First-principles data

formula & symmetry & case & functional & remark & surface energy [J/m2] \\
\hline
RhLiSe$_2$ & No. 164 & (10-10) facet, 16.3 Å thick film & DFT (LDA) & doubtful: it includes the strain energy of another functional's geometry & 0.92 \\
YB$_2$C$_2$ & No. 140 & (101) facet, 12.7 Å thick film & DFT-HSE06 & doubtful: it includes the strain energy of another functional's geometry & 1.77 \\
CeTi2O6 & P-31m & (11-20) surface, 10.1 Å film & SCAN+rVV10 & doubtful: it includes the strain energy of another functional's geometry & 1.35 \\
Ga$_2$InP$_3$ & No. 12 & (100) facet, 6.0 Å thick film & MS-B86bl & doubtful: it includes the strain energy of another functional's geometry & 0.64 \\
cesium hexabromotungstate(IV) & No. 225 & (111) facet, 6.1 Å thick film & optB88-vdW & doubtful: it includes the strain energy of another functional's geometry & 0.19 \\
D03 WTa$_3$ & - & (110) facet, 4.6 Å thick film & optB88-vdW & doubtful: it includes the strain energy of another functional's geometry & 2.74 \\
Ir$_4$Ru & No. 87 & (110) facet, 17.1 Å thick film & HSE12 & doubtful: it includes the strain energy of another functional's geometry & 3.76 \\
(010)-oriented Nb2WTiO8 surface & Cmmm & 10.3 Å slab & DFT-r2SCAN & - & 1.13 \\
MgZr4Zn & P4/mmm & (110) surface, 6.6 Å film & DFT-PBEsol & - & 1.63 \\
Nb$_3$Ta$_{10}$ & No. 2 & (010) facet, 5.4 Å thick film & PET-OMat-S (machine-learned potential) & - & 2.61 \\
AuIn2 & Fm-3m & (311) surface, 11.8 Å film & DFT-PBEsol & - & 0.87 \\
CuLi$_4$NCl$_2$ & No. 71 & (100) facet, 9.0 Å thick film & WC & doubtful: it includes the strain energy of another functional's geometry & 0.94 \\
InPd$_2$Th$_2$ & No. 127 & (100) facet, 11.7 Å thick film & PET-MAD-S 1.6 (machine-learned potential) & - & 1.51 \\
BiGaPt$_2$Hf$_2$ & No. 122 & (110) facet, 8.9 Å thick film & DFT-PBEsol & - & 1.73 \\
VIn$_2$O$_5$ & No. 63 & (001) facet, 15.4 Å thick film & DFT-PBEsol & - & 0.69 \\
Co$_3$Fe$_4$ & No. 139 & (001) facet, 9.8 Å thick film & EAM (force field) & - & 1.81 \\
GaLa$_4$Sb & No. 15 & (100) facet, 4.1 Å thick film & HISS & doubtful: it includes the strain energy of another functional's geometry & 1.03 \\
RhAgRb$_2$Cl$_6$ & No. 225 & (110) facet, 14.0 Å thick film & DFT-PBEsol & - & 0.27 \\
NiRu$_4$Si$_5$ & No. 12 & (100) facet, 11.7 Å thick film & DFT-PBEsol & - & 1.81 \\
WC-type hafnium monosulfide & - & (11-20) facet, 8.4 Å thick film & DFT (LDA) & doubtful: it includes the strain energy of another functional's geometry & 2.15 \\
Ir$_2$TiCaGe & No. 119 & (100) facet, 6.0 Å thick film & DFT-PBEsol & - & 1.50 \\
B-tantalum pentoxide & No. 15 & (001) facet, 8.1 Å thick film & DFT-HSE06 & - & 1.58 \\
Al$_5$NiPt$_2$Ru$_2$ & No. 123 & (110) facet, 4.3 Å thick film & DFT-r2SCAN & - & 1.90 \\
Au$_5$SrBa$_4$ & No. 123 & (110) facet, 5.5 Å thick film & PET-MAD-S 1.6 (machine-learned potential) & - & 0.52 \\
Cd$_3$MgSe$_3$Te & No. 156 & (11-20) facet, 6.5 Å thick film & DFT-PBEsol & - & 0.33 \\
InNi$_4$Sb & No. 63 & (010) facet, 8.7 Å thick film & DFT-PBEsol & - & 1.46 \\
ZnMg$_2$Si & No. 38 & (010) facet, 11.7 Å thick film & DFT-HSE06 & doubtful: it includes the strain energy of another functional's geometry & 0.93 \\
H$_2$MnOCl$_2$ & No. 62 & (100) facet, 8.9 Å thick film & DFT-PBEsol & - & 0.20 \\
TiMnRh2 & P4/mmm & (110) surface, 4.3 Å film & SevenNet-l3i5 (machine-learned potential) & - & 1.43 \\
LaInOSe2 & P4/nmm & (101) surface, 7.8 Å film & DFT-r2SCAN & - & 0.49 \\
SnCuSb & No. 156 & (11-20) facet, 8.1 Å thick film & DFT-PBEsol & - & 0.78 \\
CaCdPH & P63mc & (11-20) surface, 10.5 Å film & DFT-HSE06 & - & 0.70 \\